Computed values

| compound | system | method | remark | result |
|---|---|---|---|---|
| near-interface O interstitial in SiO$_2$/Si(110) | 1.2 Å deep in the Si from interface 2, bonds to 2 Si at charge 0 vs. 2 Si at charge -2 | TASK | one site in one model; one charge is only metastable; its rebonding leaves an atom further out short of a bond; the same calculation in HSE06 missed its lab check | transition level above valence band of Si (0/-2) 2.37 eV |
| near-interface O vacancy in HfSiO$_4$/Si(001) | d = 5.6 Å into a-HfSiO$_4$ from interface #1, Si(001) (upper face)/HfSiO$_4$, site CN = 1 (Hf) + 1 (Si) | r2SCAN | one site in one model; one charge is only metastable; not converged with the cell's size; a lower structure may be missing; the same calculation in HSE06 missed its lab check | transition level above valence band of Si (+2/+1) -0.39 eV; transition level above valence band of Si (+2/0) -0.43 eV |
| Si4O5N2 on Si(001) | Si dangling bond (backed by three Si, a model of the Pb1 centre) with Al in place of the Si near the interface, 1.1 Å into the Si from interface 2 | HSE06 | one site in one model; this method missed its lab check | transition level above valence band of Si (+2/0) 0.37 eV |
| V_Si near the HfO$_2$/Si(001) interface | 0.3 Å into the Si from interface 2, the lower (001) face of Si against HfO2, at a site bonded to 2 O + 2 Si | TASK | one site in one model; one charge is only metastable; includes a wider rearrangement of the stack; the same calculation in HSE06 missed its lab check | transition level above valence band of Si (0/-1) 1.13 eV |